First-principles data

Crystal & Symmetry & Case & Theory & Ionization potential [eV] \\
\hline
Mo3BaTe3(0001) & P63/m & thickness t = 6.8 Å & HSE & 3.07 \\